Computed values

In experiments on MgTe (phase not stated), the band gap is 3.5 eV (approximate). Calculations on MgTe (R-3m) with DFT-LDA yield a calculated electronic band gap of 2.01 eV.
With HSE06 hybrid DFT, we obtain for BiAlS3 (P21/m) a calculated electronic band gap of 2.16 eV.